DFT results

With transition-state theory on r²SCAN+rVV10 (no better than guessing on published processes), we obtain for the initial uptake of MoO2Cl2 after the inhibitor methanesulfonic acid (100 Pa; a layer with a one-molecule gap in each cell wherever it stays) on clean molybdenum (110) versus OH-terminated amorphous SiO2 (4.1 OH/nm²) (precursor pressure of 10 Pa) (remark: this method missed its lab check on sticking probabilities; first steps on ideal surfaces, not a film's selectivity; one patch of a glass that a learned potential made; the limits are for a further step that takes 1 s or no time; the slab has a lower form; this approach missed its lab check on selectivity; uptake on Mo(110) is rough) a lower bound on log10 of the ratio of uptake rates, Mo(110) to SiO2, at 250 °C of -4.0 and an upper limit of log10(R_Mo(110)/R_SiO2) for uptake at 250 °C of 7.3.